{"compound": "HfCoNiSi2", "space_group": "P4/nmm", "method": "r2SCAN", "calculated band gap [eV]": 0.0}